Crystal & Symmetry & Functional & Result \\
\hline
cubic Cs$_{2}$PoBr$_{6}$ & Fm-3m & r2SCAN+rVV10 & elastic constant (C11) 23.2 GPa; elastic constant (C12) 11.2 GPa; elastic constant (C44) 10.5 GPa \\
monoclinic ZrAg$_{2}$S$_{3}$ & Cc & DFT-r2SCAN & elastic constant (C11) 79.8 GPa; elastic constant (C12) 51.5 GPa; elastic constant (C13) 52.0 GPa; elastic constant (C22) 102 GPa; elastic constant (C23) 57.7 GPa; elastic constant (C33) 107 GPa \\
hexagonal AuSc$_{2}$C & P6$_{3}$/mmc & DFT-r2SCAN & elastic constant (C11) 184 GPa; elastic constant (C12) 72.9 GPa; elastic constant (C13) 88.7 GPa; elastic constant (C33) 144 GPa; elastic constant (C44) 43.4 GPa \\
triclinic C$_{16}$H$_{10}$FNOS & P-1 & r2SCAN+rVV10 & elastic constant (C45) 0.1 GPa; elastic constant (C46) -1.6 GPa; elastic constant (C56) -0.6 GPa \\
triclinic C$_{20}$H$_{12}$Cl$_{4}$N$_{2}$O$_{2}$ & P-1 & r2SCAN+rVV10 & elastic constant (C45) -2.4 GPa; elastic constant (C46) -2.6 GPa; elastic constant (C56) 0.7 GPa \\
tetragonal Zn$_{3}$CrHf$_{4}$ & P4/mmm & DFT-r2SCAN & elastic constant (C11) 173 GPa; elastic constant (C12) 111 GPa; elastic constant (C13) 103 GPa; elastic constant (C33) 153 GPa; elastic constant (C44) 90.7 GPa; elastic constant (C66) 88.1 GPa \\
triclinic Au$_{3}$Pd$_{2}$Fe & P-1 & DFT-r2SCAN & elastic constant (C11) 233 GPa; elastic constant (C12) 127 GPa; elastic constant (C13) 129 GPa; elastic constant (C22) 226 GPa; elastic constant (C23) 147 GPa; elastic constant (C33) 217 GPa \\
monoclinic Sc$_{6}$SiAs$_{2}$S$_{3}$ & C2/m & DFT-r2SCAN & elastic constant (C46) -9.4 GPa \\
Y2ZnInAl & P21/m & DFT-r2SCAN & elastic constant (C44) 51.4 GPa; elastic constant (C55) 31.1 GPa; elastic constant (C66) 53.6 GPa; elastic constant (C15) 5.2 GPa; elastic constant (C25) -8.2 GPa; elastic constant (C35) 6.0 GPa \\
garnet-type Al$_{2}$Co$_{3}$Si$_{3}$O$_{12}$ & - & r2SCAN+U & elastic constant (C11) 318 GPa; elastic constant (C12) 122 GPa; elastic constant (C44) 92.8 GPa \\
Ga2Ge2O7 & P21/c & DFT-r2SCAN & elastic constant (C46) 5.1 GPa \\
monoclinic Y$_{3}$GeOS & P2$_{1}$/m & DFT-r2SCAN & elastic constant (C11) 120 GPa; elastic constant (C12) 57.8 GPa; elastic constant (C13) 34.0 GPa; elastic constant (C22) 144 GPa; elastic constant (C23) 33.9 GPa; elastic constant (C33) 140 GPa \\
hexagonal ordered ZrSb$_{0.25}$As$_{0.5}$P$_{0.25}$ & P-6m2 & DFT-r2SCAN & elastic constant (C11) 181 GPa; elastic constant (C12) 81.9 GPa; elastic constant (C13) 93.7 GPa; elastic constant (C33) 208 GPa; elastic constant (C44) 111 GPa \\
tetragonal Zn$_{2}$Pd$_{2}$La & I4/mmm & DFT-r2SCAN & elastic constant (C11) 119 GPa; elastic constant (C12) 71.6 GPa; elastic constant (C13) 94.7 GPa; elastic constant (C33) 125 GPa; elastic constant (C44) 20.7 GPa; elastic constant (C66) 4.7 GPa \\
trigonal Ga$_{2}$AgSc$_{3}$ & P-3m1 & DFT-r2SCAN & elastic constant (C11) 156 GPa; elastic constant (C12) 62.0 GPa; elastic constant (C13) 43.8 GPa; elastic constant (C33) 172 GPa; elastic constant (C44) 29.5 GPa; elastic constant (C14) -23.2 GPa \\
hexagonal Zn$_{2}$Zr & P6$_{3}$/mmc & DFT-r2SCAN & elastic constant (C11) 215 GPa; elastic constant (C12) 74.0 GPa; elastic constant (C13) 66.0 GPa; elastic constant (C33) 192 GPa; elastic constant (C44) 94.3 GPa \\